DFT results

Formula & Space group & Method & Calculated density [g/cc] & Energy above the convex hull of competing phases [meV/atom] \\
\hline
Lu2C3Cl2 & I4/mmm & r2SCAN+D4 & 5.63 & 480 \\